Computed values

When orthorhombic Pt2 Sb1 Sr2 in Immm, orthorhombic is calculated with r2SCAN+rVV10, the resistivity times mean free path along worst axis is 265 ×10⁻¹⁶ Ω m². When YAgAu2Zn2 in P-3m1 is calculated with r²SCAN, the resistivity times mean free path along worst axis is 15.2 ×10⁻¹⁶ Ω m². We ran r²SCAN on monoclinic Au3 Ge2 La1 in C2/m, monoclinic and found that its resistivity times mean free path along worst axis is 50.8 ×10⁻¹⁶ Ω m². We ran r²SCAN on orthorhombic Co5 Rh1 Ti6 in Immm, orthorhombic and found that its resistivity times mean free path along worst axis is 14.5 ×10⁻¹⁶ Ω m² and its spin polarisation of current is 30 %. We ran r²SCAN on η-AuSn4 in Ccce and found that its resistivity times mean free path along worst axis is 16.1 ×10⁻¹⁶ Ω m². We ran r²SCAN on tetragonal In4 Mg1 in I4/m, tetragonal and found that its resistivity times mean free path along worst axis is 9.82 ×10⁻¹⁶ Ω m². When monoclinic As1 Bi1 O1 Sc3 in P2₁/m, monoclinic is calculated with r²SCAN, the resistivity times mean free path along worst axis is 63.1 ×10⁻¹⁶ Ω m². We ran r²SCAN on orthorhombic B2 Ge1 Ni6 in Immm, orthorhombic and found that its resistivity times mean free path along worst axis is 15.5 ×10⁻¹⁶ Ω m². We ran r²SCAN on tetragonal Se3 Y4 Zn1 in I4/mmm, tetragonal and found that its resistivity times mean free path along worst axis is 42.7 ×10⁻¹⁶ Ω m². When SrPt2Au4 in I4/mmm is calculated with r²SCAN, the resistivity times mean free path along worst axis is 28.0 ×10⁻¹⁶ Ω m². We ran r2SCAN+rVV10 on hexagonal Ag1 La1 Sb1 in P6₃/mmc, hexagonal and found that its resistivity times mean free path along worst axis is 198 ×10⁻¹⁶ Ω m². When triclinic Cr2 Ir2 Ni5 in P1̄, triclinic is calculated with r²SCAN, the resistivity times mean free path along worst axis is 16.2 ×10⁻¹⁶ Ω m². When tetragonal Cu1 Fe1 Ni1 Pt1 in I4̄m2, tetragonal is calculated with r²SCAN, the resistivity times mean free path along worst axis is 11.8 ×10⁻¹⁶ Ω m² and the spin polarisation of current is 44 %. We ran r²SCAN on La2Ag2Sn3 in Cmcm and found that its resistivity times mean free path along worst axis is 93.8 ×10⁻¹⁶ Ω m². We ran r²SCAN on La2MnAgAs2O2 in P-4m2 and found that its resistivity times mean free path along worst axis is 132 ×10⁻¹⁶ Ω m² and its spin polarisation of current is 100 %. When NiCuBi in P4/nmm is calculated with r²SCAN, the resistivity times mean free path along worst axis is 11.3 ×10⁻¹⁶ Ω m². We ran r²SCAN on tetragonal Cu1 Ga1 Y2 in P4/mmm, tetragonal and found that its resistivity times mean free path along worst axis is 16.0 ×10⁻¹⁶ Ω m². We ran r²SCAN on rhombohedral Cu1 Pd4 Se8 in R3̄m, rhombohedral and found that its resistivity times mean free path along worst axis is 37.1 ×10⁻¹⁶ Ω m². When hexagonal Ga3 La2 Pd1 in P6₃/mmc, hexagonal is calculated with r²SCAN, the resistivity times mean free path along worst axis is 26.3 ×10⁻¹⁶ Ω m². We ran r²SCAN on tetragonal La2 Pd5 Sn1 in I4mm, tetragonal and found that its resistivity times mean free path along worst axis is 110 ×10⁻¹⁶ Ω m². We ran r²SCAN on hexagonal Ga3 Ir1 Ti2 in P6₃/mmc, hexagonal and found that its resistivity times mean free path along worst axis is 30.2 ×10⁻¹⁶ Ω m². We ran r²SCAN on orthorhombic Ge1 La2 Si3 in Pmm2, orthorhombic and found that its resistivity times mean free path along worst axis is 21.0 ×10⁻¹⁶ Ω m². We ran r²SCAN on orthorhombic Al1 La1 Zn1 in Ima2, orthorhombic and found that its resistivity times mean free path along worst axis is 54.1 ×10⁻¹⁶ Ω m². When monoclinic P1 Rh4 Sn3 in Pm, monoclinic is calculated with r²SCAN, the resistivity times mean free path along worst axis is 42.6 ×10⁻¹⁶ Ω m². We ran r2SCAN+rVV10 on Ba2SrSb2 in P4/mbm and found that its resistivity times mean free path along worst axis is 929 ×10⁻¹⁶ Ω m². When tetragonal Ta3 Te2 in I4/mmm, tetragonal is calculated with r2SCAN+rVV10, the resistivity times mean free path along worst axis is 74.2 ×10⁻¹⁶ Ω m². When rhombohedral In1 Mg6 Sn12 in R3̄, rhombohedral is calculated with r²SCAN, the resistivity times mean free path along worst axis is 15.4 ×10⁻¹⁶ Ω m². When NiPdCu2 in P4/mmm is calculated with r²SCAN, the resistivity times mean free path along worst axis is 11.3 ×10⁻¹⁶ Ω m². We ran r²SCAN on Y2RhPdGa4 in Amm2 and found that its resistivity times mean free path along worst axis is 20.8 ×10⁻¹⁶ Ω m². We ran r²SCAN on rhombohedral Ga3 Sc1 in R3̄m, rhombohedral and found that its resistivity times mean free path along worst axis is 20.2 ×10⁻¹⁶ Ω m². When tetragonal Ag1 As1 Pd2 in P4/mmm, tetragonal is calculated with r²SCAN, the resistivity times mean free path along worst axis is 14.4 ×10⁻¹⁶ Ω m². We ran r²SCAN on tetragonal Al1 Cu4 Sc1 Ti1 Zn1 in P4/mmm, tetragonal and found that its resistivity times mean free path along worst axis is 14.6 ×10⁻¹⁶ Ω m².